According to r2SCAN meta-GGA, intermetallic La2MgNi2 (No. 127) has a net magnetization of 0.00 μB per atom.

At the r2SCAN+rVV10 level, the manganese titanium telluride Mn2TiTe4 (No. 12) (remark: the magnetic order is undecided) shows a net magnetization of 1.43 μB per atom.